Simulation summary

| Compound | System | Method | Remark | Binding energy offset of the hafnium 4f7/2 photoemission peak from the substrate's own peak [eV] |
|---|---|---|---|---|
| bare a-HfO2 | surface Hf atom (bonded to 5 O, and to Br of the adsorbate; 1.7 Å below the adsorbate-free surface's top heavy atom) beside reacted HBr (split into Br (on Hf) and H (on O)), surface coverage 0.84 nm⁻² | PBEsol ΔSCF on r²SCAN+rVV10 geometries | its lab check passed, but had no case like this; one small patch, and a learned potential made the glass; other products may be lower; less sure for a transition metal in a compound | 0.24 |